Calculated properties

AlH(CH₃)₂* dissociation into Al(CH₃)₂* and H* on Al-terminated Al₃Ta(110) with 17.9 preadsorbed Ta atoms per nm², supercell area of 1.4 nm² by harmonic transition-state theory on RPBE//rev-vdW-DF2 → log10 of the backward rate constant in s⁻¹ (300 °C, per site at unit coverages) 8.1, log10 of the reaction probability per collision from the gas (300 °C) 0.0
wurtzite aluminium nitride in P6₃mc, molybdenum substitutional on aluminum (Mo_Al), charge 0, spin 1/2, about Cs symmetry, nucleus: N with 3 Al at 1.87 Å and 1 Mo at 2.22 Å, 2.22 Å from the atom with the most spin by PBEsol on HSE06 geometries (remark: the ground state is unsure) → isotropic ¹⁴N hyperfine coupling a -2.27 MHz, axial ¹⁴N hyperfine coupling b (A∥ = a + 2b) 1.33 MHz, quadrupole coupling eQVzz/h of ¹⁴N 0.98 MHz, net spin on the atom (in its Voronoi cell) 0.028 electrons
aqueous [CeF2(H2O)6]²⁺, square antiprismatic, singlet by B3LYP-D4/C-PCM with 12 explicit outer waters → mean bond length from Ce to F 2.095 Å, mean bond length from Ce to water 2.501 Å, number of hydrogen bonds donated to the outer waters 12, number of hydrogen bonds accepted from the outer waters 4
perovskite BaTiO₃ where K substitutes for 4 Ba and Nb substitutes for 4 Ti, per 8 formula units, single SQS, fully relaxed, space group Cc, pseudocubic a ≤ b ≤ c by LDA (remark: not checked against measurements) → lattice constant a 3.951 Å, lattice constant b 3.968 Å, lattice constant c 3.968 Å, volume per formula unit 62.20 Å³, mean bond angle at the anions that join octahedra 175.3 degrees, largest deviation of a cell angle from 90° 0.1 degrees
N₂H₄ on Ge(100)-(2×1) with each dimer atom capped by a single Cl, non-dissociative adsorption, θ = 0.78 nm⁻² by r2SCAN+rVV10 → deformation energy of the surface 1.33 eV, deformation energy of the adsorbate 0.18 eV, interaction energy of the deformed adsorbate and surface -2.19 eV, nonlocal dispersion term of the adsorption energy -0.28 eV, zero-point energy change on adsorption 0.10 eV, highest harmonic wavenumber of the adsorbate 3501 cm-1
low-cristobalite SiO₂(101) (single-silanol coverage: 4.9 nm⁻²), band of the Si-O stretch of OH bonded to Si (mixed with the bend of OH bonded to Si; motion of the slab's own bonds; 7 modes per cell) at the reacting site before the step O-SiMe3* + Al2Me6 → O-Al2Me5* + SiMe4 (earlier: SiMe3(NMe2) binds at O-H and loses NMe2 as HNMe2), 1.6 nm² surface cell by PBEsol (remark: such values missed their lab check in r2SCAN+rVV10) → harmonic wavenumber (intensity-weighted mean) 907 cm-1
amorphous InGaZnO_x (In/Ga/Zn molar ratio 5/1/6), Zn atom (bonded to 4 O; 3.18 Å from the defect) at interstitial H (charge +1; as a hydroxyl; nearest metals In at 2.5 Å, In at 2.6 Å, In at 2.7 Å, Ga at 2.7 Å and Zn at 3.0 Å) by r2SCAN (remark: such values missed their lab check; a learned potential made the glass) → quadrupole coupling C_Q of ⁶⁷Zn -18.0 MHz, field-gradient asymmetry η 0.35
gaseous NH2, name: amino radical by binary-encounter-Bethe (BEB) theory on G0W0 levels//ωB97X-D3(BJ) (remark: not checked against measurements) → total electron-impact ionization cross section at 15 eV 0.236 Å², total electron-impact ionization cross section at 20 eV 0.776 Å², total electron-impact ionization cross section at 30 eV 1.63 Å², total electron-impact ionization cross section at 50 eV 2.43 Å², total electron-impact ionization cross section at 70 eV 2.65 Å², total electron-impact ionization cross section at 100 eV 2.64 Å²
adsorbed CH₂CH₂OH on Ru(0001) with preadsorbed CH₂CHCH₂ at 2.9 per nm², supercell area of 1.02 nm² by optB88-vdW//rev-vdW-DF2 (remark: the same calculation in rev-vdW-DF2 missed its lab check on clean surfaces) → formation energy (against CH4(g), H2O(g) and H2(g)) 1.44 eV, change in adsorption energy from the clean surface (positive if weaker) 0.22 eV
tetragonal SrTiO3 in I4/mcm, Os on Ti's site, charge +4, atom: Ti with 6 O at 1.92 to 2.01 Å, 5.5 Å from the defect by r2SCAN ΔSCF (remark: such values missed their lab check, which had only other elements) → core-level Ti 2p binding-energy shift (relative to the perfect crystal) 0.13 eV, initial-state part of the Ti 2p shift (relative to the perfect crystal) 0.10 eV, final-state (screening) part of the Ti 2p shift (relative to the perfect crystal) 0.03 eV
H interstitial in amorphous In-W-O (In:W = 14:1), model 2 (156 atoms/cell), Fermi level at E_C, reservoir ½H₂ by HSE06 (relaxed in HSE06) (remark: a learned potential made the glass; not checked against measurements; includes a lasting rearrangement of the glass) → formation energy at the most stable site (charge -1, as a hydroxyl beside two trapped electrons) 0.09 eV
wurtzite GaN alloyed with Be and Ti at 4.17% and 4.17% of the cation sites, respectively, 0 GPa, one Ga₄₄Be₂Ti₂N₄₈ quasirandom supercell, spatially uniform +P to −P switching through P6_3/mmc by r2SCAN+rVV10 → volume per cation site (at the transition state) 22.02 Å³, c/a ratio (at the transition state) 1.434, computed band gap (at the transition state) 2.03 eV
magnesium aluminium oxide spinel, niobium substitutional on magnesium (Nb_Mg) by DD-RSH-CAM (remark: less sure for a partly filled d or f shell; a charge may not be stable; the host's gap may be too wide) → transition level above valence band (0/-1) 8.61 eV, transition level below conduction band (0/-1) 0.63 eV, transition level above valence band (-1/-2) 8.63 eV, transition level below conduction band (-1/-2) 0.60 eV, transition level above valence band (-2/-3) 9.23 eV, transition level below conduction band (-2/-3) 0.00 eV
interstitial H in a non-crystalline In-Mg-Zn mixed oxide (In:Mg:Zn = 3:1:2 by moles of metal) by HSE06 (relaxed in HSE06) (remark: a learned potential made the glass; not checked against measurements; the RPA puts such levels lower in energy) → standard deviation over sites of the transition level (+1/-1, counting only the hydride at -1) 0.25 eV
InSb (F-43m) with S on 3.12% of the Sb sites (4.5×10²⁰ cm⁻³), periodic array of neutral dopants, at the undoped r2SCAN+rVV10 lattice, no spin-orbit coupling by HSE06 on r2SCAN geometries (remark: not checked against measurements) → shift on doping of the lowest level into which the conduction band edge splits -0.243 eV, spectral weight of the lowest level into which the conduction band edge splits 85 %, shift on doping of the second-lowest level into which the conduction band edge splits 0.519 eV, spectral weight of the second-lowest level into which the conduction band edge splits 11 %
aqueous InCl₂(H₂O)-NHIn(OH)₂(H₂O) + HF reaction (In–N cleavage, InN cluster model), 1 M etchant, 3 more waters treated explicitly, bond from the metal to the incoming group forms first by LC-ωPBE-D3(BJ)/SMD//B3LYP-D4 (remark: this method missed its lab check; includes the metal's uptake of water; the metal may hold too few waters; forms with a further bridge, which can be much lower, were left out) → Gibbs energy of the reactant complex relative to the separated reactants (25 °C) -41.2 kJ/mol, Gibbs energy of the first transition state relative to the separated reactants (In-F forms, 25 °C) -7.5 kJ/mol, Gibbs energy of the intermediate relative to the separated reactants (with the bond whole and a new group other than water on the metal, 25 °C) -41.8 kJ/mol, Gibbs energy of the second transition state relative to the separated reactants (In-N breaks and H transfer, 25 °C) 18.4 kJ/mol, Gibbs energy of the product complex relative to the separated reactants (25 °C) -61.8 kJ/mol
first transition state in the aqueous cleavage of the Si-Si bond of SiF3-SiH2BH3⁻ (a cluster model of boron-doped silicon) by water, 3 further explicit waters, in pure water, associative path; at this point: Si-O forms and 2 H transfers by ωB97M-V/SMD//B3LYP-D4 → Si-Si Wiberg bond order (bond to the leaving group) 0.90, intrinsic atomic orbital charge on the central Si 1.61 e, intrinsic atomic orbital charge on the leaving Si 0.22 e, Si-O Wiberg bond order (forming bond) 0.51
amorphous indium gallium oxide with an atomic In:Ga ratio of 1:2, In atom (bonded to 6 O at 2.08 to 2.45 Å), no defects, quench #5 by LAK on r2SCAN geometries (remark: such values missed their lab check, which had only other elements; a learned potential made the glass) → quadrupole coupling C_Q of ¹¹⁵In -258 MHz
elementary step SiHCl₃* → SiCl₃* + H* on tetragonal WSi₂(112) (Si termination) with CO pre-adsorbed at 9.6 per nm², supercell area of 1.24 nm² by rev-vdW-DF2 (remark: this method missed its lab check on clean surfaces' barriers; the surface itself rearranges; the layer rearranges into a lower form than its reference; the layer has a lower arrangement that the search missed; the barrier may be far too high, as the path may not begin at the reactant's lowest pose; the saddle has no imaginary mode on a rigid slab; a structure isn't fully relaxed; counts from the reactant's rearranged layer; the top may be too high, as its layer is in a higher form than the reactant's; the search may have missed a lower arrangement of the layer; may include a further rebuilding of the surface; the layer is metastable; the saddle is mainly another motion than the bond's breaking) → activation barrier from the adsorbed reactant 1.56 eV
NbAl3 in I4/mmm, Ru on Al's site, the lowest of the inequivalent sites by r2SCAN → Bader charge of Ru -2.77 e, magnetic moment of Ru 0.63 μB, relaxation volume 1.1 Å³, shortest Ru-Al distance 2.64 Å, shortest Ru-Nb distance 2.91 Å
4H-SiC (112̄0), clean, surface Si atom (bonded to 3 C, and to O of the adsorbate; 0.1 Å above the adsorbate-free surface's top heavy atom) beside reacted H2O (split into OH (on Si) and H (on C)), at a coverage of 0.93/nm² by r2SCAN+rVV10 (remark: other products may be lower) → shortest bond length Si-C 1.82 Å, longest bond length Si-C 1.95 Å, bond length Si-O (to the adsorbate) 1.65 Å
three-step thermal Cu ALD (Cu(acac)2 → NH₃ → H₂) on Cu(111), doses: 10 Pa for 2 s then 100 Pa for 10 s then 100 Pa for 10 s, with 5 s purges, acac: acetylacetonate by a mean-field microkinetic model on optB88-vdW//rev-vdW-DF2 (worse than guessing on published processes) (remark: this model missed its lab check; the precursor already loosens a ligand as it lands; the model has no sink for the precursor's carbon, so any that stays limits growth; no sign that the precursor is stable; the window has gaps) → highest temperature of the ALD window (scanned from 50 to 400 °C) 400 °C
gaseous SiHEt, name: ethylhydridosilicon by binary-encounter-Bethe (BEB) theory on G0W0 levels//ωB97X-D3(BJ) (remark: not checked against measurements) → total electron-impact ionization cross section at 70 eV 10.5 Å², total electron-impact ionization cross section at 100 eV 9.80 Å², total electron-impact ionization cross section at 200 eV 7.38 Å², total electron-impact ionization cross section at 500 eV 4.16 Å², total electron-impact ionization cross section at 1000 eV 2.48 Å²
amorphous InGaZnO_x (In/Ga/Zn molar ratio 3/2/1), O atom (neighbours Ga at 1.86 Å (which has 4 O), Ga at 1.98 Å (5 O), In at 2.18 Å (6 O), In at 2.26 Å (5 O); 3.97 Å from the defect) at an O vacancy (charge 0; the missing O was bonded to 2 In and 1 Ga; nearest metals In at 1.7 Å, In at 1.9 Å, Ga at 2.6 Å, Ga at 3.1 Å and Ga at 3.4 Å), broadened by 1 eV, energy scale aligned to the experimental peak of ZnO by r2SCAN with half a core hole (remark: such values missed their lab check; a learned potential made the glass) → onset of the O K-edge absorption (where the cross-section reaches 0.25 Mb) 532.57 eV, centroid of the O K-edge absorption (over 528 to 548 eV) 539.14 eV, peak energy of the O K-edge absorption (1st of 4 peaks) 535.1 eV, peak energy of the O K-edge absorption (2nd of 4 peaks) 538.6 eV, peak energy of the O K-edge absorption (3rd of 4 peaks) 540.1 eV, peak energy of the O K-edge absorption (4th of 4 peaks) 541.6 eV
amorphous indium zinc oxide with an atomic In:Zn ratio of 1:2, O atom (bonded to 1 In and 3 Zn at 1.93 to 2.18 Å), no defects, quench #5 by r2SCAN with semicore states (remark: such values missed their lab check; a learned potential made the glass) → quadrupole coupling C_Q of ¹⁷O -2.84 MHz
c-elemental silicon, interstitial oxygen complexed with interstitial nitrogen (Oᵢ–Nᵢ), spin magnetic moments of 1 and 0 μB in charge states 0 and -1, respectively by HISS (remark: one charge is never the lowest (negative U); such values missed their lab check) → relaxation energy (charge 0, from the geometry of charge -1) 0.28 eV, Huang Rhys factor (charge 0, from the geometry of charge -1) 13, effective phonon energy (charge 0, along the 0/-1 configuration coordinate) 22 meV, relaxation energy (charge -1, from the geometry of charge 0) 0.21 eV, Huang Rhys factor (charge -1, from the geometry of charge 0) 10, effective phonon energy (charge -1, along the 0/-1 configuration coordinate) 21 meV
Cr at the Σ19 (116)[11̄0] symmetric tilt grain boundary in bcc Mo, one segregated atom for every 0.61 nm² of boundary by r2SCAN (remark: only its sign was checked against measurements) → Rice-Wang change in the work of separation per solute atom (negative if embrittling) (solute at its most stable site on either fracture surface) -0.09 eV, change in the work of separation per area (solute at its most stable site on either fracture surface) -0.02 J/m²
amorphous Ga2O3, Ga atom (bonded to 6 O; 3.47 Å from the defect) at interstitial H (charge -1; as H on metal; nearest metals Ga at 1.6 Å, Ga at 1.9 Å, Ga at 2.9 Å, Ga at 3.0 Å and Ga at 3.4 Å) by r2SCAN (remark: not checked against measurements; a learned potential made the glass; usually not the lowest form at this charge; includes a lasting rearrangement of the glass; without the cell's charged background, about 0.2 eV higher per unit of positive charge; with the core hole its sign may differ) → initial-state Ga 1s binding-energy shift (relative to its element's mean in the defect-free film) -0.23 eV, initial-state Ga 1s binding-energy shift (relative to the same atom without the defect) -0.04 eV
W(Ag) Σ3 (112)/[11̄0] symmetric tilt grain boundary, bcc W host with Ag at the boundary, one segregated atom for every 0.74 nm² of boundary by PBEsol (remark: only its sign in r2SCAN was checked against measurements) → Rice-Wang change in the work of separation per solute atom (negative if embrittling) (solute at its most stable site on either fracture surface) -2.20 eV
gas-phase ion-pair formation e⁻ + BMe2(SiMe3) → BMe(SiMe3)⁺ + CH3⁻ + e⁻ by B2GP-PLYP-D3(BJ)//ωB97X-D3(BJ) (remark: not checked against measurements) → thermochemical threshold energy at 0 K 10.13 eV
HfZrO₄ (hafnium zirconate) in Pc, tantalum substitutional on hafnium complexed with an aluminum substitutional on zirconium (Ta_Hf–Al_Zr), polar orthorhombic phase, Hf and Zr in alternate (001) planes, charge -1, spin 1/2, about C1 symmetry, nucleus: Hf with 7 O at 2.09 to 2.32 Å, 3.42 Å from the atom with the most spin by r2SCAN on HSE06 geometries → net spin on the atom (in its Voronoi cell) 0.012 electrons
Sn-alloyed polar Pca2₁ ZrO₂ with Sn on 6.25% of cation sites, (001) film, biaxial strain ε = +2%, one Zr₃₀Sn₂O₆₄ quasirandom cell, lowest-lying unconstrained +P to −P path found, 32 f.u. by r2SCAN+rVV10 → volume per cation site (at the transition state) 35.10 Å³, computed band gap (at the transition state) 4.34 eV